DFT results

Formula; Case; Theory; Remark; net Rh growth per cycle at 100 °C [atoms/nm²]
thermal ALD recipe for Rh on Rh(111) (pulse order: Rh(EtCp)(chd), O2, CH3OH); doses: 10 Pa for 2 s then 100 Pa for 10 s then 100 Pa for 10 s, with 5 s purges, chd: 1,3-cyclohexadiene; a mean-field microkinetic model on optB88-vdW//rev-vdW-DF2 (worse than guessing on published processes); "this model missed its lab check; the model has no sink for the precursor's carbon, so any that stays limits growth; no growth of Rh, with solid C favoured; that may be false, as this functional puts deposition too far uphill; not yet steady"; 0.052